First-principles data

Crystal; Space group; Method; Remark; Result
As2B2In3P3; Imm2; MACE-MPA-0 (machine-learned potential); -; Debye temperature Θ_D from the average sound velocity 276.9 K
O12Ta2Y5; C2/m; SevenNet-l3i5 (machine-learned potential); -; Debye temperature Θ_D from the average sound velocity 434.4 K
AsAu2O8PSr2; Amm2; MACE-MPA-0 (machine-learned potential); -; Debye temperature Θ_D from the average sound velocity 297.8 K
Ba2I2MgSe2; I4/mmm; PBEsol; -; Debye temperature Θ_D from the average sound velocity 182.6 K
ZrIn2Ga; I4/mmm; LDA; -; Debye temperature Θ_D from the average sound velocity 347.6 K
Hg2MgMn2Te5; Imm2; PBEsol; not the ground state; Debye temperature Θ_D from the average sound velocity 146.8 K
B3P2N; P3m1; PBEsol; -; "Debye temperature Θ_D from the average sound velocity 1047 K; orientationally averaged effective hole mass (harmonic average) 0.381 m_e"
AgGaS4Zn2; I-42m; PBEsol; -; Debye temperature Θ_D from the average sound velocity 307.4 K